DFT results

FeAl3Si2(001) (Pbcn)/Cu(111) (Fm-3m); r²SCAN+rVV10; interfacial work of separation 2.90 J m-2; smallest cross-interface atomic separation 2.21 Å; junction contact potential -0.413 eV
Sc2Se3(001) (Fddd)/Si(111) (Fd-3m), lattice match 3; r²SCAN+rVV10; smallest cross-interface atomic separation 2.40 Å
Ta(110) (Im-3m)/Cu(100) (Fm-3m), lattice match 2; r²SCAN+rVV10; interfacial work of separation 3.93 J m-2; smallest cross-interface atomic separation 2.51 Å; junction contact potential 0.340 eV
RuTl/amorphous SiO2; DFT (r2SCAN) (remark: a learned potential made the glass); effective metal work function 3.94 eV; work function of the separated electrode 3.69 eV; unrelaxed work of separation 0.131 J m-2
MgCu2(100) (Fd-3m) contact on Bi2Se3(0001) (R-3m), lattice match 2; r²SCAN+rVV10 with HSE06 band edges (remark: this method failed a lab check: a barrier's change between two metals on one substrate); Schottky barrier Φ_p 0.654 eV
LaGa2(10-12) (P6/mmm)/SrAl4O7(001) (C2/c); r²SCAN+rVV10 (remark: this method failed a lab check: work of separation); interfacial work of separation 1.33 J m-2
amorphous Al0.7Sn0.3O1.2N0.3 on GaN; r²SCAN with hybrid band edges (remark: a learned potential made the glass; this method failed a lab check: barrier for electrons); ΔE_c (Al0.7Sn0.3O1.2N0.3 minus GaN) 0.0830 eV
Ni3S2(10-11) (R32) contact on Li2O(111) (Fm-3m), lattice match 2; r²SCAN+rVV10 with HSE06 band edges (remark: this method failed a lab check: a barrier's change between two metals on one substrate); Schottky barrier Φ_n 4.58 eV; Schottky barrier Φ_p 2.09 eV